DFT results

Calculations on molybdenum segregated at the Cu(111)∥N-terminated wz-AlN(000-1) coincidence interface (solute substitution for Cu at a distance of 0.7 Å from the interface plane, one solute per 0.72 nm², 13:9 surface-cell coincidence, 13.9° rotation, strain on AlN -2.2% and -2.2%) with r²SCAN (remark: not checked against measurements; an idealized interface, with no sites tried inside the AlN; the cell's two interfaces act on each other across the thin layer) yield an E_seg vs. substitutional solute in bulk Cu (E_seg < 0: segregation favored) of -0.72 eV.
With r²SCAN, we obtain for an added O atom (bonded to 4 Ti at 1.90 to 2.01 Å; 2.6 Å into the electrode from the electrode's outer plane that the polarization points towards) at interstitial O (2.6 Å into the electrode from the electrode's outer plane that the polarization points towards) in a stack of orthorhombic Hf0.5Zr0.5O2 between TiN(111) electrodes (remark: one small model of the interface; a lower structure may be missing; the stack's own moments are left out) a ground-state net Bader charge on the oxygen atom of -1.19 e.
Calculations on adsorbed atomic H on the (110) surface of NiAl (Pm-3m, no. 221) (surface: vicinal (5 4 -1) (no reconstruction), step-edge direction: [1-11], terrace width: 10.5 Å, coverage: 1 H per 9.9 Å of step, adsorption site: step, coordination: 1 Ni (step edge) + 1 Ni (terrace)) with RPBE on rescaled PBEsol geometries (remark: not checked against measurements) yield an E − E_terrace,min, lowest of 2 distinct values of -0.05 eV and a relative energy vs. the lowest-energy terrace site, larger of 2 distinct values of -0.04 eV.
Calculations on a Ga atom (bonded to 4 O; 3.91 Å from the defect) at an O vacancy holding one H (charge -1; as H on metal; the missing O was bonded to 3 Ga; nearest metals Ga at 1.7 Å, Ga at 1.7 Å, Ga at 2.0 Å, Ga at 3.3 Å and Ga at 3.3 Å) in amorphous Ga2O3 (a-Ga2O3) with HSE06 on r2SCAN geometries (remark: such values missed their lab check; a learned potential made the glass; metals trap two of the electrons; the sign means little, as η is near 1) yield a ⁷¹Ga NMR quadrupolar coupling parameter C_Q of 14.8 MHz.
With optB88-vdW//rev-vdW-DF2, we obtain for the reaction Cu(P(CH3)3)(Cp)* → Cu(P(CH3)3)* + (Cp)* on Cu(111) (remark: the same calculation in rev-vdW-DF2 missed its lab check; no saddle, as the path falls straight to the products) an activation energy along the proposed path, from the adsorbed reactant of 0.09 eV and an E_max(proposed path) − E(gas-phase reactant) of -1.77 eV.
Calculations on Ar at the (530)[001] Σ17 symmetric tilt GB in bcc Mo (Γ = 1/0.87 atoms/nm²) with r²SCAN (remark: only its sign was checked against measurements) yield a solute-induced change in the work of separation per solute atom in the Rice-Wang model, lowest-energy site on either fracture surface (negative = embrittling) of -6.56 eV and a change in work of separation per unit area (solute at its most stable site on either fracture surface) of -1.21 J m-2.
With r²SCAN, we obtain for the H interstitial neighboring a vacant O site in C-type Sc2O3 (charge +1, C1 symmetry, local vibrational mode: the 2nd highest of 3) (remark: the H fills the vacancy) a kinetic energy distribution (KED) fraction for the H atom in the defect of 0.95 and an angle of the mode eigenvector to a ⟨111⟩ axis at the defect's hydrogen atom of 12 degrees.
With rev-vdW-DF2, we obtain for CH3OH adsorbed on the (0001) surface of ruthenium precovered with 1.3 dmpd per nm² (1.59 nm² cell, dmpd: 2,4-dimethylpentadienyl) (remark: this method missed its lab check on clean surfaces; the clean surface's cell may differ in width) a ΔΔE_ads vs. clean surface (positive = weaker binding) of 0.13 eV.
Calculations on an O atom (bonded to 1 In and 2 Ga; 2.91 Å from the defect) at an O vacancy (charge 0; the missing O was bonded to 2 In and 1 Ga; nearest metals Ga at 1.4 Å, In at 2.1 Å, In at 2.5 Å, Ga at 2.9 Å and Ga at 3.3 Å) in In-Ga-O in the amorphous phase (In:Ga at. ratio 1:2) with HSE06 on r2SCAN geometries (remark: such values missed their lab check; a learned potential made the glass) yield a ¹⁷O quadrupole coupling constant (C_Q) of 4.72 MHz.
Calculations on a single Mg impurity atom in glassy SiOₓ with x = 1.75 (charge state +2, averaged over the lowest-energy site in each cell) with r²SCAN (remark: the glass is a bond-switching model) yield a M_tot of 0.0 μ_B.
Calculations on Ir(C2H4)Cp adsorbed on Ir(211) precovered with 4.4 CO per nm² (supercell area of 1.82 nm²) with RPBE//rev-vdW-DF2 (remark: the same calculation in rev-vdW-DF2 missed its lab check on clean surfaces) yield an E_f [reference phases: Ir(s), CH4(g), H2(g)] of 8.54 eV.
Calculations on substitutional Mg on the Ga site neighboring substitutional B on the Ga site in GaN (charge 0, spin 1/2, about C1 symmetry, nucleus: Ga with 4 N at 1.88 to 1.95 Å, 1.94 Å from the atom with the most spin) with r2SCAN on HSE06 geometries yield a CQ(⁶⁹Ga) of -18.7 MHz and a N↑ − N↓ in the atom's Voronoi cell of -0.006 electrons.